Simulation summary

* amorphous InGaZnO$_{4}$ quenched at 3 K/ps, Ga atom (bonded to 4 O at 1.81 to 1.84 Å), defect-free, quenched sample 7: r²SCAN (remark: such values missed their lab check; a learned potential made the glass) quadrupole coupling C_Q of ⁷¹Ga -5.6 MHz, field-gradient asymmetry η 0.73
* cluster of 3 Ag atoms on the clean β-Si$_{3}$N$_{4}$(0001) surface, unreacted with the surface: r2SCAN+rVV10 (remark: this method missed its lab check; the surface is metastable, as it has a lower form; the flat form isn't level) energy of the heaped or upright form less the flat-lying form 1.26 eV
* an isolated pair of neutral S and Sb atoms, lowest electronic state found, positive if the Sb end is positive: scalar-relativistic r2SCAN dipole moment (1.2 Å apart) -0.51 D, dipole moment (1.3 Å apart) -0.67 D, dipole moment (1.4 Å apart) -0.62 D, dipole moment (1.5 Å apart) -0.41 D, dipole moment (1.6 Å apart) -0.10 D, dipole moment (1.8 Å apart) 0.66 D
* CaZrO$_{3}$ with the perovskite structure, (001) film at +3% biaxial strain, space group Cc, pseudocubic axes a ≤ b, single domain at 0 K and fixed strain: r2SCAN+rVV10 with PBEsol's Born charges and ε∞ (remark: not checked against measurements) mean static permittivity 24.3, static permittivity normal to the film 21.1, static permittivity along a 25.9, static permittivity along b 26.0, static permittivity along c 21.1
* α-cristobalite SiO$_{2}$(101) with 4.9 Q³ silanols/nm², surface O atom (bonded to Si, and to Si of the adsorbate; 0.3 Å below the adsorbate-free surface's top heavy atom) beside the adsorbed product of the step O-H* + Si(nPr)Cl3 → O-Si(nPr)Cl2* + HCl, coverage 0.61 per nm²: r2SCAN+rVV10 (remark: the product may have lower forms) bond length O-Si 1.62 Å, bond length O-Si (to the adsorbate) 1.62 Å
* amorphous In-Zn oxide (In:Zn = 2:1), O atom (bonded to 3 In; 3.61 Å from the defect) at an O vacancy holding two H (charge +2; as one H on metal and a hydroxyl; the missing O was bonded to 4 In; nearest metals In at 2.1 Å, In at 2.2 Å, In at 2.7 Å, In at 3.1 Å and In at 3.5 Å): r²SCAN (remark: such values missed their lab check; a learned potential made the glass) quadrupole coupling C_Q of ¹⁷O 2.10 MHz, field-gradient asymmetry η 0.74
* adlayer of TiCp on Si-terminated TiSi(210) (axes b < c < a), 0.97 nm² cell: rev-vdW-DF2 work function (1.0 per nm²) 3.97 eV, mean Bader charge per adsorbate (1.0 per nm²) 0.54 e, work function (2.1 per nm²) 3.52 eV, mean Bader charge per adsorbate (2.1 per nm²) 0.40 e, work function (4.1 per nm²) 3.28 eV, mean Bader charge per adsorbate (4.1 per nm²) 0.24 e
* amorphous In-Ga-Zn oxide (In:Ga:Zn = 10:1:1), In atom (bonded to 4 O and 1 H; to 5 O without the defect; 2.15 Å from the defect) at an O vacancy holding one H (charge +1; as H on metal; the missing O was bonded to 2 In, 1 Ga and 1 Zn; nearest metals In at 2.1 Å, Zn at 2.2 Å, In at 2.2 Å, Ga at 2.4 Å and In at 3.6 Å): r²SCAN (remark: not checked against measurements; a learned potential made the glass; without the cell's charged background, about 0.2 eV higher per unit of positive charge; with the core hole its sign may differ) initial-state In 1s binding-energy shift (relative to its element's mean in the defect-free film) 0.28 eV, initial-state In 1s binding-energy shift (relative to the same atom without the defect) 0.46 eV
* Rh (fcc) sigma-9 (221)[1$\bar{1}$0] symmetric tilt boundary containing Ti, one solute atom per 0.87 nm²: r²SCAN (remark: not checked against measurements; the host has moments that may be an artifact) free-surface segregation energy from a substitutional site in bulk Rh (negative if bound) (solute at its most stable site on either fracture surface) -0.44 eV
* amorphous Al2O3 with 7.2 OH per nm², C atom (in CH3; bonded to 3 H, and to Al of the surface) of reacted AlMe3 (split into C2H6Al (on O) and CH3 (on Al)), coverage 0.90 per nm²: HSE06 ΔSCF on r2SCAN+rVV10 geometries (remark: not checked against measurements; one small patch, and a learned potential made the glass; the surface is metastable, as it has a lower form; other products may be lower) core-level C 1s binding-energy shift (relative to C bonded to 3 H and Al in gaseous AlMe3) -1.79 eV
* (2×1)-reconstructed Si$_{0.5}$Ge$_{0.5}$(100) with each dimer atom capped by a single H, surface Ge atom (bonded to H, 2 Ge and Si; level with the surface's top heavy atom): PBEsol ΔSCF on r2SCAN+rVV10 geometries (remark: one random arrangement of the alloy; a 3p hole stands in for the 3d one) core-level Ge 3d5/2 binding energy (from the vacuum level, calibrated to one measured line) 33.88 eV, core-level Ge 3d5/2 binding-energy shift (relative to the substrate's own line) 0.20 eV
* Zr_W with an adjacent Se vacancy in freestanding single-layer 2H-WSe$_{2}$: r2SCAN+rVV10 (remark: a lower bound, as the guest's own compounds aren't counted; not checked against measurements) formation energy when neutral (W-rich, with Zr from hcp Zr) 0.70 eV, formation energy when neutral (Se-rich, with Zr from hcp Zr) -0.11 eV
* the gas-phase dissociative ionization e⁻ + Ti(NH2)(NMe2) → Ti(NH2)⁺ + NMe2 + 2 e⁻: B2GP-PLYP-D3(BJ)//ωB97X-D3(BJ) (remark: not checked against measurements; a structure keeps a stray imaginary mode) thermochemical threshold energy at 0 K 9.83 eV
* gaseous RhMeF, name: fluoro(methyl)rhodium: ωB97X-D3(BJ) Hirshfeld charge on the Rh atom 0.46 e, Hirshfeld charge on the methyl ligand -0.10 e, Hirshfeld charge on the F atom -0.36 e, Hirshfeld spin population on the Rh atom 0.96, Hirshfeld spin population on the methyl ligand 0.02, Hirshfeld spin population on the F atom 0.02
* cleavage of hydrogen from surface-bound SiHOCH(CH$_{3}$)$_{2}$, with SiOCH(CH$_{3}$)$_{2}$ and H both staying adsorbed, on C54-TiSi$_{2}$(111) terminated by silicon: r2SCAN+rVV10//rev-vdW-DF2 (remark: the same calculation in rev-vdW-DF2 missed its lab check) activation barrier from the adsorbed reactant 0.67 eV
* monoclinic ZrO2 (space group P21/c), Rh on Zr's site, net spin 1 μB at charge 0 and 0 μB at charge -1: DD-r2SCAN mass-weighted displacement ΔQ between the charge states (0/-1) 1.32 amu^½ Å, largest displacement of an atom between the charge states (0/-1) 0.10 Å
* binding of the C$_{6}$H$_{8}$N$_{3}$O$_{2}$⁻ anion to [Ni(H$_{2}$O)$_{6}$]²⁺ yielding [Ni(C$_{6}$H$_{8}$N$_{3}$O$_{2}$)(H$_{2}$O)$_{3}$]⁺ + 3 H$_{2}$O in water, ligand, in any protonation state: L-histidinate: LC-ωPBE-D3(BJ)/SMD//B3LYP-D4 with no outer waters (remark: the same calculation in ωB97M-V/SMD missed its lab check; the method's mean absolute error on like measurements is 8.8 log units) log10 of the binding constant at 25 °C 25.5
* TiAl3 (space group I4/mmm), Co migration by the vacancy mechanism, on Al's site, paired with a vacancy of Al: optB86b-vdW on r2SCAN geometries magnetic moment of Co (in the lowest state) 0.63 μB
* surface reaction Al(CH3CH(CH2)CH3)Cl2(ads) → AlCl2(ads) + CH3CH(CH2)CH3(ads) on RhAl(110), Al/Rh-terminated: harmonic transition-state theory on r2SCAN+rVV10//rev-vdW-DF2 (remark: the same calculation in rev-vdW-DF2 missed its lab check on barriers; an earlier saddle may be higher) log10 of the forward rate constant in s⁻¹ (200 °C) 9.4, log10 of the forward rate constant in s⁻¹ (300 °C) 9.9, log10 of the forward rate constant in s⁻¹ (400 °C) 10.3, log10 of the backward rate constant in s⁻¹ (300 °C, per site at unit coverages) 10.4, log10 of the reaction probability per collision from the gas (300 °C) 0.0
* amorphous In-Zn oxide (In:Zn = 1:5), O atom (neighbours Zn at 1.94 Å (which has 4 O), Zn at 1.95 Å (4 O), Zn at 2.01 Å (4 O), Zn at 2.03 Å (4 O); 2.41 Å from the defect) at interstitial H (charge 0; as H on metal; nearest metals Zn at 1.7 Å, Zn at 1.7 Å, Zn at 2.5 Å, Zn at 2.9 Å and Zn at 3.0 Å): r²SCAN (remark: a learned potential made the glass; the structure isn't a minimum in HSE06; this form is never the stable one in HSE06) net s spin on the atom (in its PAW sphere) 0.003 electrons, net p spin on the atom (in its PAW sphere) 0.093 electrons
* amorphous 1:1:2 indium-gallium-zinc oxide, O atom (bonded to 1 In, 1 Ga and 1 Zn; 2.79 Å from the defect) at an O vacancy holding one H (charge +1; as H on metal; the missing O was bonded to 1 In and 2 Zn; nearest metals Zn at 1.8 Å, In at 2.0 Å, Zn at 2.8 Å, Zn at 2.9 Å and Zn at 3.0 Å): HSE06 on r2SCAN geometries (remark: such values missed their lab check; a learned potential made the glass) quadrupole coupling C_Q of ¹⁷O 6.42 MHz
* monoclinic (P21/c) HfO2 with La on 6.25% of the cation sites and Nb on 6.25% of the cation sites, clamped to the polar phase's (001) plane at 0% biaxial strain, in its own lowest orientation, one quasi-random Hf28La2Nb2O64 cell: LDA (remark: not checked against measurements) shortest edge of the pseudocubic cell 5.017 Å, middle edge of the pseudocubic cell 5.203 Å, longest edge of the pseudocubic cell 5.226 Å
* substrate-free Hf$_{0.5}$Zr$_{0.5}$O$_{2}$ film 6 cation layers thick, cut parallel to the (001) plane of the antipolar Pbca crystal, indexed on a 10.0 × 5.2 × 5.1 Å cell, Hf and Zr in alternate planes, at +3% biaxial strain, bare: LDA on r2SCAN+rVV10 geometries (remark: not checked against measurements) surface energy (mean of both faces, relative to the equally strained crystal) 1.8 J/m2, energy relative to the bulk monoclinic (P21/c) phase without strain 685.4 meV per cation, energy of the equally strained crystal that it was cut from relative to the bulk monoclinic (P21/c) phase without strain 160.0 meV per cation, magnitude of the difference between its faces' vacuum levels 0.00 eV
* wurtzite-type AlN with neodymium substituted on 16.7% of the cation sites, stress-free, one quasi-random Al40Nd8N48 cell, lowest unconstrained path found for polarization reversal in 48 formula units: r2SCAN+rVV10 (remark: the saddle is unconfirmed; 4f levels left out) volume per cation site (at the transition state) 24.15 Å³, c/a ratio (at the transition state) 1.639, calculated band gap (at the transition state) 3.0 eV